DFT results

Ti3Pt2Zn (Pmma), Hf substituting for Ti (next to 4 Pt, 4 Ti and 4 Zn), 1 in 12 by r²SCAN (remark: doubtful: it includes the strain energy of another functional's geometry) -> ΔE_sub 0.18 eV